We ran r2SCAN meta-GGA on Y2NiMnO6 [P21/c] and found that its formation energy is -2.9 eV/atom. When Al5 Mn3 [I4/mmm] is calculated with r2SCAN meta-GGA, the formation energy is -0.3 eV/atom.